DFT results

When a Ga atom (bonded to 5 O; 2.45 Å from the defect) at interstitial H (charge -1; as a hydroxyl; nearest metals In at 2.3 Å, Ga at 2.5 Å, In at 2.5 Å, Ga at 2.8 Å and Zn at 3.0 Å) in a-InGaZnO₄ (cooling rate 3 K/ps) is calculated with HSE06 on r²SCAN geometries (remark: such values missed their lab check; a learned potential made the glass; metals trap two of the electrons, and in HSE06 such forms are almost never as stable as charge +1), the ⁷¹Ga QCC (C_Q) is 21.4 MHz.
When a gain peak (mostly the rock of CH3 bonded to C) in the infrared difference spectrum (after less before, reacting groups only, field normal to the surface, 20 cm-1 line width) of the step N-H* + Hf(NEtMe)4 → N-Hf(NEtMe)3* + HNEtMe on NH₂-terminated α-cristobalite SiO₂(101) (4.9 NH₂/nm²) (supercell cross-section 1.6 nm²) is calculated with r²SCAN+rVV10 (remark: not checked against measurements; one of several forms of this termination; the product may have lower forms), the per-cell gain in infrared absorption intensity, given as that of one equally tall line is 13 km/mol.
We ran PBEsol ΔSCF on r²SCAN+rVV10 geometries on a surface O atom (bonded to 3 Hf, and to Hf of the adsorbate; 1.1 Å below the adsorbate-free surface's top heavy atom) beside intact adsorbed HfCl4 on monoclinic HfO₂(1̄11) hydroxylated to 2.3 bridged and 2.3 terminal OH groups/nm² (adsorbed at an areal density of 0.76/nm²) (remark: its lab check passed, but had no case like this; partly dissociated, with a bond stretched by over 18%; at best metastable, as a reacted form is lower; a bond of the surface opens) and found that its O 1s core-level binding energy (CLBE, from the surface's pre-adsorption vacuum level, aligned to one measured peak) is 535.36 eV and its O 1s relative binding energy (substrate line set to zero) is 0.01 eV.